Simulation summary

Formula  Symmetry  Method  Remark  Result
tetragonal NbIr8  I4/mmm, no. 139  SevenNet-0 (machine-learned potential)  -  elastic modulus C44 71.71 GPa; νH 0.407; longitudinal sound speed in the polycrystalline material 4.490 km s⁻¹; S-wave velocity of the polycrystalline material 1.776 km s⁻¹; Debye characteristic temperature from elastic data 243.7 K
tetragonal Ca3In2O6  I4/mmm, no. 139  AM05  doubtful: it includes the strain energy of another functional's geometry  ΔHf -2.12 eV/atom
rhombohedral In2SbSe  R-3m, no. 166  PBEsol  -  theoretical density 6.911 g/cm^3; nearest-neighbor distance averaged over all atoms 2.950 Å; cell length a 4.169 Å; unit-cell parameter c 20.61 Å; average distance from the In site to its 6 nearest neighbors 2.957 Å
tetragonal CuHg2AlSe4  I-42m, no. 121  r2SCAN  -  theoretical density 6.611 g/cm^3; nearest-neighbor distance averaged over all atoms 2.483 Å; cell length a 5.832 Å; unit-cell parameter c 11.93 Å; average distance from the Cu site to its 4 nearest neighbors 2.438 Å